DFT results

At the r2SCAN molecular dynamics level, one impact of a neutral 25 eV Ar atom on bare Si(111), with adatoms and rest atoms (2×2) (θi = 0°, b = 1.28 Å from Si at −1.3 Å and 1.35 Å from Si at −1.8 Å relative to the top, T_slab = 0 K) (remark: one trajectory, not a mean) shows a total kinetic energy of the atoms remaining at the end of the 540 fs trajectory of 4.61 eV, a ΔE_pot(t_end = 540 fs) of 7.40 eV and an accumulated damping loss E_damp to the surrounding solid at the last time step (t = 540 fs) of 9.70 eV.